Task: estimate the r2SCAN result for an O atom (bonded to 1 In, 1 Ga and 2 Zn; to 1 In, 1 Ga and 1 Zn without the defect; 3.73 Å from the defect) at an O vacancy holding one H (charge -1; as H on metal; the missing O was bonded to 1 In, 1 Ga and 1 Zn; nearest metals In at 1.8 Å, Zn at 1.9 Å, Ga at 2.1 Å, In at 2.7 Å and In at 3.5 Å) in amorphous InGaZnO4 (remark: not checked against measurements; a learned potential made the glass; it may ionize in a larger cell; metals trap two of the electrons, and in HSE06 such forms are almost never as stable as charge +1; without the cell's charged background, about 0.2 eV higher per unit of positive charge; with the core hole its sign may differ).
Answer: initial-state O 1s binding-energy shift (relative to its element's mean in the defect-free film) 0.26 eV and initial-state O 1s binding-energy shift (relative to the same atom without the defect) -0.01 eV